SmAgAuGa2 (P4/nmm, No. 129) | r²SCAN | mean density of states in a window of roughly ±0.2 eV centred on E_F 1.082 states/eV per atom | spin polarisation near the Fermi level 61.06 % | maximum site-projected spin moment 5.375 μ_B
Ta2Co3NiSi4 (C222, No. 21) | r²SCAN | ΔH_f -0.44 eV per atom
Hg3ZnS2Te2 (P3m1, No. 156) | Stillinger-Weber (force field) | bulk modulus B 55 GPa
TaCo2In (P4/mmm, No. 123) | PET-OMat-S (machine-learned potential) | lowest ω_opt(Γ) (< 0 if imaginary) 92.42 1/cm